DFT results

Within LDA, ZnTiF6 (space group C2/m) is found to have a heat of formation of -3.21 eV atom⁻¹.
Within HSE06, TiWInC (space group P63mc) is found to have a heat of formation of -0.40 eV atom⁻¹.